DFT results

formula  space group  theory  remark  ΔH_mix relative to Cs2AgInCl6 (Fm-3m) and K2AgInCl6 (Fm-3m) [meV/atom]
CsKAgInCl6  F-43m  HSE06  doubtful: it includes the strain energy of another functional's geometry  1.233